Cu₄YCa in Imm2 by r²SCAN -> formation energy -0.16 eV/atom
TiRhCuO₄ in Imma by r²SCAN -> formation energy -1.82 eV/atom
Cu₄KAs₂ in R-3m by r2SCAN+rVV10 -> formation energy -0.22 eV/atom
MoTaBa₂O₆ in Fm-3m by r2SCAN+U -> formation energy -3.11 eV/atom